{"compound": "monoclinic SrMgAl", "space_group": "C2/m", "method": "r2SCAN", "plasma frequency [eV]": 3.38, "rms Fermi velocity [×10⁵ m/s]": 4.50, "resistivity times mean free path [×10⁻¹⁶ Ω m²]": 21.5, "lowest plasma frequency [eV]": 2.48, "highest plasma frequency [eV]": 3.82, "resistivity times mean free path along best axis [×10⁻¹⁶ Ω m²]": 17.4}
{"compound": "monoclinic K3WF7", "space_group": "Cm", "method": "r2SCAN+U", "distance to the next valence band of its spin [eV]": 0.00, "distance to the valence top of the other spin [eV]": 2.72}